Calculated properties

Cs2Te5 (No. 12) was studied in PET-OMAD-S (machine-learned potential) (remark: without LO-TO splitting), where its highest-frequency Γ mode without LO–TO splitting equals 140 cm⁻¹.

TiNbGe (No. 46) was studied in MACE-MPA-0 (machine-learned potential) (remark: without LO-TO splitting), where its highest-frequency Γ mode without LO–TO splitting equals 253 cm⁻¹.

ZnBiBr (Cmcm) was studied in SevenNet-l3i5+D3(BJ) (machine-learned potential) (remark: doubtful: it relaxed to a cell whose proportions differ from the given one's by over 8%; without LO-TO splitting), where its highest-frequency Γ mode without LO–TO splitting equals 201 cm⁻¹.

Within PET-OMat-S (machine-learned potential), MoRu4Co (No. 146) (remark: without LO-TO splitting) is found to have a highest-frequency Γ mode without LO–TO splitting of 230 cm⁻¹.

Within r²SCAN, RbHS (Cmcm) (-2% biaxial strain in the (001) plane) (remark: without LO-TO splitting) is found to have a highest-frequency Γ mode without LO–TO splitting of 2632 cm⁻¹.

Within GGA-PBEsol, Ru3AuAl4 (No. 47) (remark: without LO-TO splitting) is found to have a highest-frequency Γ mode without LO–TO splitting of 365 cm⁻¹.

Within r²SCAN, Al3PAs2 (No. 44) ((001)-plane biaxial strain: +3%) (remark: without LO-TO splitting) is found to have a highest-frequency Γ mode without LO–TO splitting of 406 cm⁻¹.

Ga2SbB2P5 (Cm) (on the lattice of Ga2AlB2P5) was studied in MACE-MPA-0 (machine-learned potential) (remark: without LO-TO splitting), where its highest-frequency Γ mode without LO–TO splitting equals 533 cm⁻¹.

Within HSE, AlB2-type NbB2 (No. 191) ((10-10)-plane biaxial strain: +1.6%) (remark: without LO-TO splitting) is found to have a highest-frequency Γ mode without LO–TO splitting of 839 cm⁻¹.

cubic Pt3Al ((001)-plane biaxial strain: -3.6%) was studied in MEAM (force field) (remark: without LO-TO splitting), where its highest-frequency Γ mode without LO–TO splitting equals 400 cm⁻¹.

AgZr3 (No. 139) (fixed MgZr3 cell) was studied in GGA-PBEsol (remark: without LO-TO splitting), where its highest-frequency Γ mode without LO–TO splitting equals 175 cm⁻¹.

Au5In (No. 189) was studied in LDA (remark: without LO-TO splitting), where its highest-frequency Γ mode without LO–TO splitting equals 176 cm⁻¹.

Within GGA-PBEsol, Ge5SSeTe3 (Cm) (-1% biaxial strain in the (001) plane) (remark: without LO-TO splitting) is found to have a highest-frequency Γ mode without LO–TO splitting of 230 cm⁻¹.

Within GGA-PBEsol, BaS3 (Aea2) (remark: without LO-TO splitting) is found to have a highest-frequency Γ mode without LO–TO splitting of 470 cm⁻¹.

Within GGA-PBEsol, Cu2ZnSiS2Se2 (No. 42) (6 GPa) (remark: without LO-TO splitting) is found to have a highest-frequency Γ mode without LO–TO splitting of 489 cm⁻¹.

Within GGA-PBEsol, Al2NP (P3m1) (+0.5% biaxial strain in the (0001) plane) (remark: without LO-TO splitting) is found to have a highest-frequency Γ mode without LO–TO splitting of 721 cm⁻¹.

Within r²SCAN, CuPb2P3 (No. 44) (remark: without LO-TO splitting) is found to have a highest-frequency Γ mode without LO–TO splitting of 304 cm⁻¹.

Ba6Se3TeS2 (No. 12) was studied in r²SCAN (remark: without LO-TO splitting), where its highest-frequency Γ mode without LO–TO splitting equals 182 cm⁻¹.

Within PET-MAD-S 1.6 (machine-learned potential), ordered Rb0.5K0.5Cl (No. 225) (remark: without LO-TO splitting) is found to have a highest-frequency Γ mode without LO–TO splitting of 140 cm⁻¹.

Within r²SCAN, PbSnSe2 (No. 59) (remark: without LO-TO splitting) is found to have a highest-frequency Γ mode without LO–TO splitting of 139 cm⁻¹.

B2 PtAl (No. 221) was studied in rVV10+SOC (remark: without LO-TO splitting), where its highest-frequency Γ mode without LO–TO splitting equals 210 cm⁻¹.

Within GGA-PBEsol, BaWF6 (No. 166) (remark: doubtful: it relaxed to a cell whose proportions differ from the given one's by over 8%; without LO-TO splitting) is found to have a highest-frequency Γ mode without LO–TO splitting of 623 cm⁻¹.

Within GGA-PBEsol, SrH2PbO2BrCl (No. 8) (remark: without LO-TO splitting) is found to have a highest-frequency Γ mode without LO–TO splitting of 3615 cm⁻¹.

Be4Mg3Se2Te5 (R3m) was studied in GGA-PBEsol (remark: without LO-TO splitting), where its highest-frequency Γ mode without LO–TO splitting equals 530 cm⁻¹.